[r²SCAN] (102)-oriented tetragonal Ga5NiSc surface [No. 123], treated as non-magnetic: surface energy γ = 1.1 J/m2
[GGA-PBEsol] MoSn3 [P42/mnm]: bulk modulus B0 = 95 GPa